Task: estimate the SCAN result for ordered NaBr0.75Cl0.25 [Pm-3m].
Answer: hole mass (harmonic mean over directions) 1.065 m_e